First-principles data

crystal; symmetry; system; method; remark; result
cubic Mn6IrFeN2; Fm-3m, cubic; (001) biaxial strain, ε = -1.2%; PBE; doubtful; "average DOS within approximately ±0.2 eV of the Fermi level 1.255 states/eV per atom; energy relative to the unstrained structure 6.446 meV per atom"
tetragonal PbGeO2Te; I4mm, tetragonal; -; PBEsol; -; average DOS within approximately ±0.2 eV of the Fermi level 0.434 states/eV per atom
WTiSe4; P-6m2; -; LAK; doubtful; average DOS within approximately ±0.2 eV of the Fermi level 0.161 states/eV per atom
trigonal Ag3In; P-3m1, trigonal; -; rVV10; -; "average DOS within approximately ±0.2 eV of the Fermi level 0.291 states/eV per atom; ⟨v_F⟩ 10.96 10⁵ m/s"
hexagonal Ta2MoN3; P-6m2, hexagonal; at a pressure of 4 GPa; PBE; doubtful: the average over energy may be far from the value at the Fermi level itself, and can even change the other way; average DOS within approximately ±0.2 eV of the Fermi level 0.370 states/eV per atom
cubic CeSb (cerium monoantimonide); Fm-3m, cubic; (001) biaxial strain, ε = +2%; PBEsol; doubtful; "average DOS within approximately ±0.2 eV of the Fermi level 3.418 states/eV per atom; spin polarisation near the Fermi level 89.04 %"
orthorhombic RuFe; Cmmm, orthorhombic; -; LDA; -; "average DOS within approximately ±0.2 eV of the Fermi level 1.417 states/eV per atom; ⟨v_F⟩ 3.495 10⁵ m/s; spin polarisation near the Fermi level -3.66 %; largest local spin magnetic moment μ_spin 2.507 μ_B"
Ta2Nb2MoC5; R-3m; +1% biaxial strain in the (0001) plane; r2SCAN; -; average DOS within approximately ±0.2 eV of the Fermi level 0.399 states/eV per atom
cubic NiAg3; Pm-3m, cubic; in the unit cell of PtAg3; PBEsol; doubtful; "average DOS within approximately ±0.2 eV of the Fermi level 0.535 states/eV per atom; ⟨v_F⟩ 4.630 10⁵ m/s"
rock-salt argentous fluoride; -; +2.4% uniaxial strain parallel to [001]; LDA; doubtful; average DOS within approximately ±0.2 eV of the Fermi level 0.235 states/eV per atom
Rb2Cu2Cl3Br3; Cm; -; LDA; doubtful; average DOS within approximately ±0.2 eV of the Fermi level 0.653 states/eV per atom
orthorhombic NiSi (nickel monosilicide); Pnma, orthorhombic; in the unit cell of PdSi; r2SCAN; -; average DOS within approximately ±0.2 eV of the Fermi level 0.350 states/eV per atom
cubic Nb6AlSb; Pm-3, cubic; -; SCAN; -; average DOS within approximately ±0.2 eV of the Fermi level 1.321 states/eV per atom
ZrTa3WC5; Cm; -; PBEsol; -; average DOS within approximately ±0.2 eV of the Fermi level 0.326 states/eV per atom
orthorhombic PbCdO2; Pmma, orthorhombic; -; r2SCAN+rVV10; doubtful; average DOS within approximately ±0.2 eV of the Fermi level 0.021 states/eV per atom
cubic VFe2Hf; Fm-3m, cubic; -; PBEsol; -; "average DOS within approximately ±0.2 eV of the Fermi level 0.946 states/eV per atom; ⟨v_F⟩ 2.605 10⁵ m/s; spin polarisation near the Fermi level 60.15 %; modulus of rigidity (Hill average) 58.94 GPa; modulus of elasticity (Hill average) 161.1 GPa; elastic constant C11 314.1 GPa"